Task: estimate the r²SCAN+rVV10 result for Ca3Pm3Tl2ON (R3m).
Answer: cell volume per atom 23.5 Å³ per atom

Task: estimate the r2SCAN result for LaTiTaN<sub>4</sub> (Pbca, orthorhombic).
Answer: cell volume per atom 12.5 Å³ per atom

Task: estimate the r2SCAN result for Sr<sub>3</sub>NiPt<sub>5</sub> (Imma, orthorhombic).
Answer: calculated density 12.37 g/cm^3, signed distance to the hull of all other phases (positive above) 28 meV atom⁻¹, E<sub>coh</sub> 5.07 eV atom⁻¹ and density of states at the Fermi level 0.70 per eV per atom

Task: estimate the r2SCAN result for BaHfSnTe5 (P21/m).
Answer: E<sub>form</sub> -0.88 eV atom⁻¹

Task: estimate the r2SCAN result for ScZnPS (P3m1, trigonal).
Answer: cell volume per atom 19.3 Å³ per atom

Q: What does r2SCAN give for Sr<sub>2</sub>Bi<sub>3</sub>RuO<sub>12</sub> (C2/m, monoclinic)?
A: The E(lowest collinear) − E(spin spiral) is 0.0 meV per magnetic atom, the spin-spiral turn angle between the closest neighbors that turn, measured from collinear alignment is 0.00 deg and the magnitude of the spin-spiral wave vector q is 0 ° per nm.

Task: estimate the r²SCAN+rVV10 result for MnTaNb2S6 (P6322).
Answer: calculated density 5.64 g/cm^3, signed distance to the hull of all other phases (positive above) 0 meV atom⁻¹, E<sub>coh</sub> 5.71 eV atom⁻¹ and density of states at the Fermi level 0.31 per eV per atom

Q: What does r2SCAN give for RbCuC2 (P4/mmm)?
A: The E<sub>form</sub> is 0.24 eV atom⁻¹.

Task: estimate the r²SCAN+U result for Ru<sub>2</sub>VO<sub>6</sub> (Pc, monoclinic).
Answer: maximum on-site magnetic moment 0.72 μ_B and spontaneous magnetization 0.00 T

Task: estimate the r2SCAN result for BaGeO2(SO4) (P21/m).
Answer: E<sub>form</sub> -2.11 eV atom⁻¹

Task: estimate the r²SCAN+rVV10 result for the (211) surface of HgBeTe2 (P42/m).
Answer: surface energy 0.31 J/m2

Task: estimate the r2SCAN result for Mg3InN3 (P-31m).
Answer: cell volume per atom 12.7 Å³ per atom

Task: estimate the r²SCAN+rVV10 result for SnSe<sub>7</sub> (P2, monoclinic).
Answer: net magnetic moment μ 0.00 Bohr magnetons per atom

Task: estimate the PBEsol result for Fe<sub>4</sub>CoB<sub>3</sub> (I4/mcm, tetragonal).
Answer: cell volume per atom 8.4 Å³ per atom

Q: What does r²SCAN+U give for Y<sub>3</sub>MnO<sub>6</sub> (Ibca, orthorhombic)?
A: The calculated density is 4.98 g/cm^3 and the signed distance to the hull of all other phases (positive above) is 81 meV atom⁻¹.

Measurements on CaF2 (Fm-3m) find a band gap of 12.0 eV (298 K).
Q: What does r²SCAN+U give for CaF<sub>2</sub> (P4<sub>2</sub>/mnm, tetragonal)?
A: The theoretical band gap is 7.60 eV.